crystal, symmetry, system, method, result
Mo6Co7, R-3m, -, DFT-r2SCAN, E_f 0.07 eV per atom
PdZn4, Immm, -, AM05, DOS within ~0.2 eV of E_F 0.284 states/eV per atom
KBaMo6Se6, P-6, on the lattice of KBaMo6Te6, r2SCAN+SOC, DOS within ~0.4 eV of E_F 0.313 states/eV per atom
As3N5, C2/c, -, revPBE0, computed energy band gap 4.20 eV